LuGaO3 (C2/m), (001) surface, 6.0 Å film; PBE+D3(BJ); ionization potential: 6.42 eV